DFT results

Hg2Nb2O7 (No. 15) was studied in r²SCAN, where its bulk modulus equals 72 GPa.

A neutral missing oxygen atom (V_O) in Na2ZnNiO4 (No. 13) (O-rich) was studied in r2SCAN+U, where its formation energy equals 1.70 eV.

Within HSE06, K2MgSiS4 (No. 121) is found to have a calculated band gap of 4.89 eV.

Ac3GeTe2I (No. 98) was studied in r2SCAN+rVV10, where its volume equals 41.5 Å³/atom.